Calculated properties

Task: estimate the SOGGA result for AgCdCuGeS2Te2 [#1].
Answer: formation enthalpy -0.21 eV atom⁻¹

Q: What does HSE06 give for KClF [I4/mmm]?
A: The formation enthalpy is -1.88 eV atom⁻¹.

Q: What does r²SCAN give for HfLi4S4 [#121]?
A: The formation enthalpy is -1.55 eV atom⁻¹.

Q: What does r²SCAN give for FeMn2Ni [#25] (remark: doubtful: a missing or small moment may come from starting with too little spin, or none)?
A: The formation enthalpy is 0.44 eV atom⁻¹.

Task: estimate the SCAN result for AgScGeO4 [I-4] (remark: doubtful: it includes the strain energy of another functional's geometry).
Answer: formation enthalpy -2.10 eV atom⁻¹

Q: What does rMS-RPBEl give for Ga3S3Sb [#8] (remark: doubtful: it includes the strain energy of another functional's geometry)?
A: The formation enthalpy is -0.41 eV atom⁻¹.

Task: estimate the mBEEF result for AlLa7 [#225].
Answer: formation enthalpy -0.06 eV atom⁻¹

Task: estimate the PBEsol result for BaK2MoO8W [#160].
Answer: formation enthalpy -2.40 eV atom⁻¹

Task: estimate the PBEsol result for Al2GaBAs4 [Pmm2].
Answer: formation enthalpy -0.18 eV atom⁻¹

Q: What does PBEsol give for Re2CoSn3 [Cmmm]?
A: The formation enthalpy is 0.23 eV atom⁻¹.

Q: What does MACE-MPA-0 (machine-learned potential) give for Cu6GePd [#187]?
A: The formation enthalpy is -0.05 eV atom⁻¹.

Task: estimate the r²SCAN result for CaO4V2 [#227].
Answer: formation enthalpy -2.76 eV atom⁻¹

Task: estimate the PET-OMat-S (machine-learned potential) result for YNiSi [P4/nmm].
Answer: formation enthalpy -0.80 eV atom⁻¹

Task: estimate the r2SCAN+rVV10 result for In4S7Sn [#164].
Answer: formation enthalpy -0.75 eV atom⁻¹

Task: estimate the r²SCAN result for AlCGa3O4 [#9].
Answer: formation enthalpy -1.77 eV atom⁻¹

Task: estimate the r²SCAN result for SSeSn3Te3Zn2 [#8].
Answer: formation enthalpy -0.38 eV atom⁻¹